WGeSiS6 [P2] | DFT (PBE) | hole eff. mass (directional harmonic avg.) 0.724 m_e
La2ScFeO6 [P4/mmm] | DFT-LDA | total magnetic moment per atom 0.23 μ_B/atom